First-principles data

vapor-phase ligand metathesis of MoO<sub>2</sub>Cl<sub>2</sub> with Zn(C<sub>2</sub>H<sub>5</sub>)<sub>2</sub> giving MoO<sub>2</sub>(C<sub>2</sub>H<sub>5</sub>)Cl and Zn(C<sub>2</sub>H<sub>5</sub>)Cl
functional: ωB97X-D3(BJ)
activation entropy at 298 K and 1 bar (from separated reactants, singlet path): -186.3 J/(mol K)
zero-point contribution to the activation enthalpy (from separated reactants, singlet path): 3.1 kJ/mol

HBr on Co(0001) with every fcc hollow filled by H, adsorbed without dissociation, 1.19/nm²
functional: vdW-DF2
remark: not checked against measurements
adsorption energy (negative if bound): -0.17 eV

hexagonal YAl<sub>3</sub> in P6<sub>3</sub>/mmc, Y on the Al site (Y<sub>Al</sub>)
functional: r²SCAN + dilute-defect thermodynamics with r²SCAN vibrations
remark: not checked against measurements
log10 of the equilibrium concentration per lattice site at 400 °C (stoichiometric crystal): -19.7
log10 of the equilibrium concentration per lattice site at 400 °C (0.2 at.% excess Al): -28.7
log10 of the equilibrium concentration per lattice site at 400 °C (0.2 at.% excess Y): -2.7

unsupported (010) nanosheet comprising 8 cationic layers of orthorhombic Pca21-ZrO<sub>2</sub>, polar axis ∥ c, double-sided H<sub>2</sub>O adsorption at 2 per 27 Å² per face
functional: r²SCAN on r²SCAN+rVV10 geometries
remark: the same calculation in r2SCAN+rVV10 missed its lab check
surface energy (mean of both faces, relative to the crystal and free H2O at 0 K): -0.16 J/m²
energy change from the bare film (per H2O taken up, negative if favorable): -1.695 eV

gaseous AlMe2(CH2Ph), name: (benzyl)dimethylaluminium
functional: ωB97M-V without VV10//ωB97X-D3(BJ)
remark: not checked against measurements
mean static electronic polarizability: 20.0 Å³

surface decomposition of Ni(NO)* to Ni* + NO* on the mixed Ni/Si termination of NiSi(111)
functional: rev-vdW-DF2
remark: this method missed its lab check; the surface itself rearranges
activation barrier from the adsorbed reactant: 0.59 eV

clean Cu(111), inhibitor layer of acetic acid (bound by AcOH → C2H3O2* + ½ H2), A = 1.48 nm² per cell
functional: rev-vdW-DF2//r²SCAN+rVV10
remark: r2SCAN+rVV10 missed its lab check on layers' densities and losses
saturation coverage (until sites run out or further molecules gain over 0.5 eV less than the first): 6.7 molecules per nm²

one Bi atom on free-standing monolayer h-BN with a single B vacancy
functional: r²SCAN+rVV10
remark: this method missed its lab check; the saddle is unconfirmed
energy relative to the free atom (at the transition state for passing through): -0.21 eV
energy relative to bulk Bi (at the transition state for passing through): 2.34 eV
energy relative to an adatom on the pristine sheet (at the transition state for passing through): -0.03 eV

InGaZnO₄ (IGZO) in P2/m, Tc-on-Ga substitution, row-ordered Ga/Zn, charge state +2, S = 1, approximately Cs symmetry
functional: r²SCAN on HSE06 geometries
net spin on all the Ga atoms: 0.01 electrons
net spin on all the In atoms: 0.01 electrons
net spin on all the O atoms: 0.52 electrons
net spin on all the Tc atoms: 1.44 electrons
net spin on all the Zn atoms: 0.01 electrons

CHC(C)CH adsorbed on Mo(111)
functional: rev-vdW-DF2
shortest bond from adsorbate C to surface Mo: 2.05 Å
longest C-C bond length within the adsorbate: 1.48 Å
C-H bond length within the adsorbate: 1.10 Å

OH-terminated a-WO<sub>3</sub> (4.1 OH/nm²) as a model for tungsten native oxide, reaction O-[C3H9Si]* + HfCl4 → O-HfCl3* + [C3H9Si]Cl at a full inhibitor layer of (dimethylamino)trimethylsilane (bound by SiMe3(NMe2) + H* → SiC3H9* + C2H7N; 2.7 per nm²), less one molecule per cell,, 1.46 nm² supercell, gas pressure 10 Pa
functional: transition-state theory on r²SCAN+rVV10
remark: not checked against measurements; one patch of a glass that a learned potential made; with estimated vibrations
log10 of the net rate per site in s⁻¹, ignoring competing reactions (150 °C): -12.5
log10 of the net rate per site in s⁻¹, ignoring competing reactions (250 °C): -10.2
log10 of the net rate per site in s⁻¹, ignoring competing reactions (350 °C): -8.6

H–Si(110) (every top-layer Si singly H-terminated), reaction Si-H* + SiMe3(NMe2) → Si-SiMe3* + HNMe2 (SiMe3(NMe2) = (dimethylamino)trimethylsilane), 1.25 nm² supercell, gas pressure 10 Pa
functional: transition-state theory on HSE06-D3(BJ)//r²SCAN+rVV10
remark: not checked against measurements
log10 of the rate constant of desorption of the gaseous product in s⁻¹ (250 °C): 13.0

cubic BP, Na on the B site (Na<sub>B</sub>)
functional: HSE06 hybrid DFT
remark: a charge may not be stable
highest stable charge: 2 e
lowest stable charge: -2 e

splitting of a free TaI<sub>3</sub> molecule into neutral TaI<sub>2</sub> and I fragments
functional: ωB97M-V//ωB97X-D3(BJ)
remark: not checked against measurements; a ground state's spin is unsure
bond dissociation energy at 0 K: 3.31 eV

hexagonal Ti<sub>5</sub>Si<sub>3</sub> in P6<sub>3</sub>/mcm, Si vacancy (V<sub>Si</sub>)
functional: r2SCAN meta-GGA
remark: not checked against measurements; uses lower magnetic states in which it wasn't relaxed
migration volume (along c): 1.8 Å³
Vineyard attempt frequency (along c): 51 THz
magnitude of the saddle's imaginary frequency (along c): 5.4 THz

S* on clean W(110), surface coverage 0.88 /nm²
functional: rev-vdW-DF2
remark: the same calculation in r2SCAN+rVV10 missed its lab check
adsorption energy (negative if bound): -6.33 eV

(101) surface of α-cristobalite SiO<sub>2</sub> with 4.9 Q³ silanols/nm², loss peak (mostly the O-H stretch of hydrogen-bonded OH bonded to Si; the lower in wavenumber of 2 such) in the infrared difference spectrum (after less before, reacting groups only, field normal to the surface, 20 cm-1 line width) of the step Hf-O-H* + ZrCl4 → Hf-O-ZrCl3* + HCl (earlier: HfCl4 binds at O-H and loses Cl as HCl, then H2O replaces the grafted group's Cl with OH, releasing HCl (three times)), in-plane cell area of 1.6 nm²
functional: r²SCAN+rVV10
remark: not checked against measurements; the product may have lower forms
infrared intensity lost (per cell, as that of one line of the same height): 71 km/mol

amorphous multicomponent oxide with In, Ga and Zn cations in a mole ratio of 3:2:1, Zn atom (neighbours O at 1.88, 1.95, 2.01 and 2.28 Å; nearest metal Ga at 2.87 Å; 2.53 Å from the defect) at an O vacancy (charge +2; the missing O was bonded to 2 In, 1 Ga and 1 Zn; nearest metals Zn at 2.5 Å, In at 2.8 Å, Ga at 2.8 Å, In at 3.3 Å and In at 3.5 Å)
functional: LAK ΔSCF on r²SCAN geometries
remark: not checked against measurements; a learned potential made the glass; includes a lasting rearrangement of the glass; without the cell's charged background, about 0.2 eV higher per unit of positive charge
core-level Zn 2p binding-energy shift (relative to its element's mean in the defect-free film): 0.82 eV

a-GaZnO (Ga:Zn = 5:1), Ga atom (bonded to 4 O; 3.94 Å from the defect) at interstitial H (charge +1; as a hydroxyl; nearest metals Ga at 2.5 Å, Ga at 2.5 Å, Zn at 2.6 Å, Zn at 2.9 Å and Ga at 3.1 Å)
functional: r2SCAN meta-GGA
remark: not checked against measurements; a learned potential made the glass; without the cell's charged background, about 0.2 eV higher per unit of positive charge; with the core hole its sign may differ
initial-state Ga 1s binding-energy shift (relative to its element's mean in the defect-free film): 0.28 eV
initial-state Ga 1s binding-energy shift (relative to the same atom without the defect): 0.08 eV

N on O's site in amorphous Ga-Zn oxide (Ga:Zn = 1:5), at an O site originally bonded to Ga at 1.80 Å, Zn at 1.89 Å, Zn at 1.98 Å, Fermi level at the conduction band minimum, against ½N2 and ½O2
functional: HSE06 hybrid DFT
remark: a learned potential made the glass; not checked against measurements, and a related check on crystals missed; one site in one model
formation energy (charge +1): 5.95 eV
formation energy (charge -1): 4.25 eV

tetragonal MoSi<sub>2</sub> in I4/mmm, vacancy-mediated W diffusion, Mo-site species + V_Mo pair, chemical-potential range cut off by elemental precipitation or spontaneous vacancies, stability against other compounds not imposed
functional: r2SCAN meta-GGA
remark: this method missed its lab check; may not be converged with the cell's size; a structure wasn't relaxed in its final electronic state; diffusion in real samples may be far faster
activation energy of diffusion with equilibrium vacancies (Mo-rich): 10.76 eV
activation energy of diffusion with equilibrium vacancies (Si-rich): 9.35 eV

wurtzite AlN in P63mc, N on Al's site, charge -2, spin 1, about Cs symmetry, nucleus: Al with 4 N at 1.86 to 1.92 Å, 2.89 Å from the atom with the most spin
functional: DD-PBE0 on HSE06 geometries
remark: the isotropic part lacks core polarization
isotropic ²⁷Al hyperfine coupling a: 33.7 MHz
axial ²⁷Al hyperfine coupling b (A∥ = a + 2b): 3.56 MHz

cubic Rh in Fm-3m, (111)[11-2] shear superimposed on a constant hydrostatic tensile stress of 2 GPa, other stress components relaxed, stress and strain relative to the hydrostatic state
functional: r2SCAN meta-GGA
strain normal to the plane (at 1.4% shear strain): 0.0 %
strain normal to the plane (at 3.5% shear strain): 0.1 %
strain normal to the plane (at 7% shear strain): 0.4 %
strain normal to the plane (at 10.5% shear strain): 0.8 %
strain normal to the plane (at 12.2% shear strain): 1.1 %
strain normal to the plane (at 14% shear strain): 1.5 %

HF adsorbed on bare Ti(0001), coverage 0.84 per nm², reacted: split into F (on Ti) and H (on Ti), 1 F-H bond opened
functional: r²SCAN+rVV10
remark: the slab's magnetism is unchecked; the slab's magnetism is probably much exaggerated
work function change on adsorption: -0.01 eV
magnitude of the adsorbate's Hirshfeld spin moment: 0.11 μB